DFT results

1. Ge(100)-(2×1), with one OH and one H on each dimer, and every OH on the same side of the row: r2SCAN+rVV10 (remark: a thin slab's edges, which may be those of its other face) valence band maximum relative to vacuum -5.05 eV, E$_{CBM}$ (vs. vacuum) -3.73 eV
2. free-standing monolayer MoS2 (2H) under 4% biaxial tension: rev-vdW-DF2 (remark: such values missed their lab check) VBM relative to the vacuum level -5.94 eV
3. free-standing monolayer MoSSe (Janus 2H): r2SCAN+rVV10 (remark: such values missed their lab check) VBM relative to the vacuum level -5.88 eV
4. Si(111), with one CH3 on each top Si atom: HSE06+D3(BJ)//r2SCAN+rVV10 (remark: a thin slab's edges, which may be those of its other face) valence band maximum relative to the vacuum level -4.23 eV, conduction band minimum relative to the vacuum level -2.56 eV